DFT results

Compound & Space group & Case & Theory & Remark & Result \\
\hline
tetragonal BaCa2NSb & P4/mmm, tetragonal & - & DFT (PBE) & - & shear modulus (Hill average) 36.18 GPa; Young's modulus (Hill average) 86.63 GPa; elastic constant C11 97.43 GPa; elastic constant C12 39.03 GPa; elastic constant C13 16.76 GPa \\
orthorhombic Nb2S5 & Pmmn, orthorhombic & (010) facet, thickness t = 7.5 Å & DFT (PBE) & doubtful: it includes the strain energy of another functional's geometry & surface energy 0.3 J/m2 \\